DFT results

When NpBaO4 (Pbcm) is calculated with r²SCAN+U, the modulus of elasticity in shear is 43 GPa and the Young's modulus E is 112 GPa.